Simulation summary

Q: What does HSE06 give for NaNi2S3 [#164]?
A: The computed least direct gap is 1.21 eV and the computed band gap with spin-orbit coupling is 0.96 eV.